Within GGA-PBEsol, Ca2In8Sn (Cmmm) is found to have a mean density of states in a window of roughly ±0.4 eV centred on EF of 0.487 states/eV per atom.
A neutral ruthenium-on-molybdenum antisite defect (Ru_Mo) in WMoRuIr (Pmmm) (supercell size: 32 atoms) was studied in r²SCAN, where its mean density of states in a window of roughly ±0.4 eV centred on EF equals 0.724 states/eV per atom.
A neutral Al vacancy (next to 10 Al) in YRuAl11 (P-1) (26-atom cell) was studied in mBEEF, where its mean density of states in a window of roughly ±0.4 eV centred on EF equals 0.345 states/eV per atom.
Lead on the germanium site (Pb_Ge) (site 1 of 3) in Rh5Ge7 (I4mm) (substituted fraction x = 1/21) was studied in r²SCAN, where its mean density of states in a window of roughly ±0.4 eV centred on EF equals 0.388 states/eV per atom.
Platinum on the cobalt site (Pt_Co) in Ti4CoAl3 (Cm) (substituted fraction x = 1/5) was studied in GGA-PBEsol, where its mean density of states in a window of roughly ±0.4 eV centred on EF equals 0.935 states/eV per atom.
B20 PtAl (P213) was studied in r²SCAN, where its mean density of states in a window of roughly ±0.4 eV centred on EF equals 0.221 states/eV per atom, its G_Hill equals 83.34 GPa, its E_VRH equals 220.0 GPa, its elastic tensor component C11 equals 321.5 GPa, its elastic tensor component C12 equals 145.1 GPa and its elastic tensor component C44 equals 80.27 GPa.
Within r²SCAN+SOC, ZrTi2Ir2RhIn3 (Amm2) (remark: doubtful: the average over energy may be far from the value at the Fermi level itself, and can even change the other way) is found to have a mean density of states in a window of roughly ±0.4 eV centred on EF of 0.468 states/eV per atom.
Copper on the cobalt site (Cu_Co) in L21 NbCo2Al (with 25% copper) was studied in r²SCAN, where its mean density of states in a window of roughly ±0.4 eV centred on EF equals 0.370 states/eV per atom, its spin polarization near EF equals -12.71 %, its total spin magnetic moment of the cell equals 2.91 μB and its maximum spin magnetic moment on a single atom equals 1.391 μB.
Y3Pd12In (P4/mmm) was studied in r²SCAN, where its mean density of states in a window of roughly ±0.4 eV centred on EF equals 0.553 states/eV per atom.
Within r²SCAN+SOC, a neutral indium-site vacancy (V_In) in MgCuIn4 (I4/mcm) (supercell size: 24 atoms) is found to have a mean density of states in a window of roughly ±0.4 eV centred on EF of 0.350 states/eV per atom.
Within r²SCAN, a neutral silver-site vacancy (V_Ag) in Pd6Au2Ag (C2/m) (supercell size: 36 atoms) is found to have a mean density of states in a window of roughly ±0.4 eV centred on EF of 1.226 states/eV per atom.
Fe2Co3Ni3 (P-4m2) was studied in r²SCAN+rVV10, where its mean density of states in a window of roughly ±0.4 eV centred on EF equals 0.651 states/eV per atom, its spin polarization near EF equals -59.85 % and its maximum spin magnetic moment on a single atom equals 2.997 μB.
Within HISS, Sr2CaNbO6 (P21/c) is found to have a mean density of states in a window of roughly ±0.4 eV centred on EF of 0.507 states/eV per atom.
Within LDA, a neutral aluminum-site vacancy (V_Al) (site 4 of 4) in MnAl5 (P21/m) (supercell size: 36 atoms) is found to have a mean density of states in a window of roughly ±0.4 eV centred on EF of 0.485 states/eV per atom, a spin polarization near EF of -27.36 %, a total spin magnetic moment of the cell of 10.13 μB and a maximum spin magnetic moment on a single atom of 2.279 μB.
Within r²SCAN+SOC, Mg2In9Ga (P4/mmm) is found to have a mean density of states in a window of roughly ±0.4 eV centred on EF of 0.434 states/eV per atom.
Al5N2PSbAs (Cm) was studied in optB88-vdW, where its mean density of states in a window of roughly ±0.4 eV centred on EF equals 0.169 states/eV per atom.